DFT results

* atomic chlorine adsorbed on the Si(100)-(2×1) surface with one OH and one H per dimer, all OH groups on the same side of the dimer row, 0.85 adsorbates per nm²: rev-vdW-DF2//r2SCAN+rVV10 (remark: not checked against measurements; a bond of the surface opens) adsorption energy, defined as E(adsorbate/surface) − E(surface) − E(free adsorbate) -2.12 eV, adsorption energy with respect to 1/2 Cl2(g) -0.71 eV
* GeH4 adsorbed on amorphous SiO2 with 4.1 OH per nm², coverage 0.69 per nm², intact: ωB97M-V//r2SCAN+rVV10 (remark: the same calculation in r2SCAN+rVV10 missed its lab check; one small patch, and a learned potential made the glass; the surface is metastable, as it has a lower form) adsorption energy, defined as E(adsorbate/surface) − E(surface) − E(free adsorbate) -0.37 eV
* ClF3 adsorption complex on OH-covered amorphous Al2O3, with 7.2 OH groups/nm², coverage 0.90 × 10¹⁴ cm⁻², molecular state: r2SCAN+rVV10 (remark: not checked against measurements; one small patch, and a learned potential made the glass; the surface is metastable, as it has a lower form; at best metastable, as a reacted form is lower in r2SCAN+rVV10) adsorption energy, defined as E(adsorbate/surface) − E(surface) − E(free adsorbate) -1.27 eV
* AlCl3 adsorbed on Ru(0001), with a quarter layer of O in hcp hollows (2×2), coverage 0.99 per nm², intact: rev-vdW-DF2 (remark: not checked against measurements; counts from the monomer, though the vapour can be largely dimers) adsorption energy, defined as E(adsorbate/surface) − E(surface) − E(free adsorbate) -2.20 eV
* EtI adsorbed on amorphous HfO2 with 6.7 OH per nm², coverage 0.84 × 10¹⁴ cm⁻², molecular state: r2SCAN+rVV10 (remark: not checked against measurements; one small patch, and a learned potential made the glass) adsorption energy, defined as E(adsorbate/surface) − E(surface) − E(free adsorbate) -0.84 eV